amorphous oxide with a metal composition of In:Ga:Zn = 1:1:2, O atom (bonded to 3 In and 1 Zn; 3.08 Å from the defect) at an O vacancy (charge 0; the missing O was bonded to 1 In and 2 Zn; nearest metals In at 1.8 Å, Zn at 1.8 Å, Zn at 2.2 Å, Zn at 2.8 Å and In at 3.4 Å) by HSE06 on r2SCAN geometries (remark: such values missed their lab check; a learned potential made the glass) -> quadrupole coupling C_Q of ¹⁷O 4.35 MHz
fluorinated α-Al2O3(0001), with 10.2 F per nm², ligand transfer F* + HCl → Cl* + HF, which hands Cl to a top Al atom (originally bonded to 2 O and 2 F), 1.37 nm² cell by ωB97M-V//r2SCAN+rVV10 (remark: r2SCAN+rVV10 missed its lab check on barriers; no saddle was found; the starting site has a lower form) -> activation barrier (from the adsorbed state) 0.54 eV, overall barrier (largest rise from any state to a later one, desorption included) 0.54 eV
adsorbate-free Ru (0001) facet, surface Ru atom (bonded to 9 Ru, and to Cl and Al of the adsorbate; level with the adsorbate-free surface's top heavy atom) beside reacted AlCl3 (split into AlCl2 (on Ru) and Cl (on Ru)), θ = 0.99 nm⁻² by r2SCAN on r2SCAN+rVV10 geometries (remark: other products may be lower) -> Bader charge of Ru (ground state) 0.07 e, Bader charge of Ru (with the core hole, counting its charge) -0.21 e
MoOCl4 on NH/Mo(110) at a precoverage of 5.3 NH/nm², A = 1.12 nm² by optB88-vdW//rev-vdW-DF2 (remark: the same calculation in rev-vdW-DF2 missed its lab check on clean surfaces; the layer rearranges into a higher form than its reference, and a lower one may exist; a pose with a barely broken bond is lower; an adsorbed state may be short-lived; it may split as it lands) -> adsorption energy (negative if bound) -5.62 eV, change in adsorption energy from the clean surface (positive if weaker) 0.37 eV
scission of SiF4* into SiF3* and F* on the (011) face of IrSi terminated by Si (axes b < a < c) by harmonic transition-state theory on rev-vdW-DF2 (remark: this method missed its lab check on barriers) -> log10 of the forward rate constant in s⁻¹ (200 °C) 5.8, log10 of the forward rate constant in s⁻¹ (300 °C) 6.8, log10 of the forward rate constant in s⁻¹ (400 °C) 7.6, log10 of the backward rate constant in s⁻¹ (300 °C, per site at unit coverages) -3.9, log10 of the reaction probability per collision from the gas (300 °C) -6.2
gaseous RhCp(CO), name: carbonyl(cyclopentadienyl)rhodium by ωB97X-D3(BJ) (remark: a ground state's spin is unsure) -> shortest Rh-C distance (center to ligand) 1.848 Å, longest Rh-C distance (center to ligand) 2.308 Å, C-Rh-Cp angle 136 degrees
cubic nickel monoaluminide [Pm-3m, No. 221], P_i center, a further low-energy site, P surrounded by 4 Ni and 2 Al, offset 1.41 Å from the closest undisplaced Ni position by r2SCAN -> shortest P-Ni distance 2.03 Å, shortest P-Al distance 2.16 Å
HF adsorbed on Si-terminated PtSi(011) (axes b < a < c) by r2SCAN+rVV10//rev-vdW-DF2 (remark: the same calculation in rev-vdW-DF2 missed its lab check on binding energies) -> harmonic free energy of adsorption at 10 Pa (200 °C) 0.67 eV, harmonic free energy of adsorption at 10 Pa (300 °C) 0.85 eV, harmonic free energy of adsorption at 10 Pa (400 °C) 1.04 eV
tetragonal LaPd2Al2 [P4/nmm, No. 129], relaxed using the r2SCAN functional by PBEsol + Boltzmann transport with a constant mean free path (remark: not checked against measurements) -> transverse orbital magnetoresistance Δρ/ρ (averaged over three axes, with field times mean free path at 100 T nm) 3.1 %, transverse orbital magnetoresistance Δρ/ρ (averaged over three axes, with field times mean free path at 1000 T nm) 72 %, longitudinal orbital magnetoresistance Δρ/ρ (averaged over three axes, with field times mean free path at 100 T nm) 1.6 %, longitudinal orbital magnetoresistance Δρ/ρ (averaged over three axes, with field times mean free path at 1000 T nm) 26 %
reaction GeH2(NH3)(g) → GeH2(g) + NH3(g) by CCSD(T)//ωB97X-D3(BJ) (remark: not checked against measurements) -> bond dissociation energy at 0 K 0.88 eV
Σ25 (430)[001] symmetric tilt grain boundary in rock-salt ZrN by r2SCAN (remark: not checked against measurements; may depend on the cell's size) -> grain boundary energy 1.798 J/m², excess volume per area 0.36 Å
amorphous oxide with a metal composition of In:Ga:Zn = 3:1:2, O atom (bonded to 3 In and 1 Zn; 3.92 Å from the defect) at interstitial H (charge +1; as a hydroxyl; nearest metals Zn at 2.4 Å, In at 2.5 Å, In at 2.7 Å, Ga at 3.0 Å and In at 3.0 Å) by r2SCAN (remark: such values missed their lab check; a learned potential made the glass) -> quadrupole coupling C_Q of ¹⁷O -2.59 MHz, field-gradient asymmetry η 0.42